[PET-OMat-S (machine-learned potential)] B6Ba (Pm-3m), V_Ba^0 center, in the barium-rich limit, using a cell of 56 atoms: formation energy = 4.5 eV
[DFT-LDA] ordered In0.6Ga0.4P (Imm2), Cu_i^0 center, relative to the pure elements, supercell of 30 atoms (remark: doubtful: it includes the strain energy of another functional's geometry): formation energy = 1.6 eV
[PET-MAD-S 1.6 (machine-learned potential)] C5Ta2Ti3 (R-3m), V_C^0 center (next to 3 Ta and 3 Ti), relative to the pure elements, supercell of 40 atoms: formation energy = 1.1 eV
[WC] Bi3La7N2 (I4/mmm), V_La^0 center (site 3 of 3), relative to the pure elements, supercell of 24 atoms (remark: doubtful: it includes the strain energy of another functional's geometry): formation energy = 1.9 eV
[r2SCAN+SOC] BaP2Zr (R-3m), V_Zr^0 center, relative to the pure elements, supercell of 28 atoms: formation energy = 7.7 eV
[HSE06 hybrid DFT] K2S3Ti (C2/c), V_S^0 center (6-fold site), relative to the pure elements, supercell of 24 atoms (remark: doubtful: it includes the strain energy of another functional's geometry): formation energy = 2.8 eV
[DFT-LDA] vacancy-ordered double perovskite Br6Cs2Te, V_Te^0 center, relative to the pure elements, supercell of 36 atoms (remark: doubtful: it includes the strain energy of another functional's geometry): formation energy = 3.4 eV
[r2SCAN meta-GGA] ordered In0.5Ga0.25Al0.25As (P-4m2), V_Ga^0 center, relative to the pure elements, supercell of 32 atoms: formation energy = 3.7 eV
[r2SCAN+rVV10] Ga2La5Sn (I4/mcm), La_Ga^0 center, relative to the pure elements, supercell of 32 atoms (remark: doubtful: it includes the strain energy of another functional's geometry): formation energy = 1.5 eV
[MS1] AgCa3S8Y3 (R-3m), V_Y^0 center, relative to the pure elements, supercell of 30 atoms (remark: doubtful: it includes the strain energy of another functional's geometry): formation energy = 5.5 eV
[DFT-LDA] Zr5Ge3O (P63/mcm), neutral O vacancy, 36-atom cell, from the pure elements (remark: doubtful: it includes the strain energy of another functional's geometry): formation energy = 5.6 eV
[HSE06 hybrid DFT] Ag3Cu4 (R3), V_Cu^0 center (site 1 of 2), in the silver-rich limit, using a cell of 28 atoms (remark: doubtful: it includes the strain energy of another functional's geometry): formation energy = 0.9 eV
[DFT-LDA] CrCsTe2 (R3m), V_Te^0 center (site 1 of 2), relative to the pure elements, supercell of 28 atoms (remark: doubtful: it includes the strain energy of another functional's geometry): formation energy = 2.5 eV
[GAM] Ag6SrZn6 (C2/m), V_Zn^0 center (site 1 of 3), relative to the pure elements, supercell of 26 atoms (remark: doubtful: it includes the strain energy of another functional's geometry): formation energy = 1.0 eV
[r2SCAN+SOC] AuS2Sc4Se (P2/m), V_Sc^0 center (next to 1 Au, 3 S and 2 Se), relative to the pure elements, supercell of 32 atoms: formation energy = 1.6 eV
[DFT (PBEsol)] CoNi3Pt (I4mm), Ni_Pt^0 center, relative to the pure elements, supercell of 25 atoms: formation energy = -0.2 eV
[r2SCAN meta-GGA] ordered PbS0.5Se0.5 (P4/mmm), V_Se^0 center, relative to the pure elements, supercell of 32 atoms: formation energy = 2.4 eV
[r2SCAN meta-GGA] AgCl4Cu2 (P-42m), V_Cu^0 center, relative to the pure elements, supercell of 28 atoms: formation energy = 1.4 eV
[rVV10] Zr2Pt3S5Se5 (P3m1), neutral Se interstitial, 45-atom cell, from the pure elements: formation energy = 1.7 eV
[r2SCAN meta-GGA] Ca2Pt3AuGe4 (P-4m2), neutral Au interstitial, 30-atom cell, from the pure elements: formation energy = 1.8 eV
[r2SCAN meta-GGA] AgNiPd6 (P4/mmm), Ag_Pd^0 center (next to 4 Ag and 8 Pd), relative to the pure elements, supercell of 32 atoms (remark: doubtful: it includes the strain energy of another functional's geometry): formation energy = 0.0 eV
[HSE06 hybrid DFT] Ba2CaO6Ru (I4/m), V_Ba^0 center, relative to the pure elements, supercell of 30 atoms (remark: not the ground state; doubtful: it includes the strain energy of another functional's geometry): formation energy = 8.5 eV
[r2SCAN+D4] As6GaIn6N (Cm), V_As^0 center (site 3 of 6), relative to the pure elements, supercell of 42 atoms (remark: doubtful): formation energy = 2.5 eV
[PET-OMat-S+D3(BJ) (machine-learned potential)] B5P2As2Sb (R3m), neutral As vacancy (site 1 of 2), 30-atom cell, from the pure elements: formation energy = 5.8 eV
[DFT-LDA] Ag5F6 (C2/m), V_Ag^0 center (site 2 of 3), in the silver-rich limit, using a cell of 33 atoms (remark: doubtful: it includes the strain energy of another functional's geometry): formation energy = 0.4 eV
[DFT (PBEsol)] Al6IrLa (P4/mmm), V_Ir^0 center, relative to the pure elements, supercell of 32 atoms: formation energy = 3.4 eV
[HSE06 hybrid DFT] Mo3NiRu2 (P-6m2), V_Ru^0 center, relative to the pure elements, supercell of 54 atoms (remark: doubtful: it includes the strain energy of another functional's geometry): formation energy = 3.2 eV
[r2SCAN meta-GGA] Y2ScInO (P4/mmm), neutral O vacancy, 30-atom cell, from the pure elements: formation energy = 6.9 eV
[r2SCAN+rVV10] Bi8Ca4Ni3 (P-4m2), V_Ni^0 center (site 3 of 3), relative to the pure elements, supercell of 30 atoms: formation energy = 0.3 eV
[r2SCAN meta-GGA] YCr4Cu3O12 (Im-3), neutral Cr vacancy, 40-atom cell, from the pure elements (remark: doubtful): formation energy = 7.9 eV
[rev-vdW-DF2] Ca2AgIn8 (P4/mmm), neutral In interstitial, 44-atom cell, from the pure elements (remark: doubtful: it includes the strain energy of another functional's geometry): formation energy = 0.8 eV
[r2SCAN meta-GGA] TiHg2Cd (P4/mmm), neutral Ti-on-Hg antisite, 32-atom cell, from the pure elements: formation energy = -0.1 eV